DFT results

* ordered In₀.₅Ga₀.₅S₀.₅Se₀.₅ (P3m1), -1.2% biaxial strain in the (0001) plane: PBE+D3(BJ) out-of-plane strain ε⊥ for the (0001) orientation 0.766 %
* WCu (R3̄m), -0.75% biaxial strain in the (0001) plane: GGA-PBEsol out-of-plane strain ε⊥ for the (0001) orientation 0.398 %
* α-nickel monosulfide (P6₃/mmc), -2.4% biaxial strain in the (0001) plane: GGA-PBEsol out-of-plane strain ε⊥ for the (0001) orientation 2.627 %
* tungsten carbide (WC) (P6₃mc), +2.4% biaxial strain in the (0001) plane: LDA out-of-plane strain ε⊥ for the (0001) orientation -1.753 %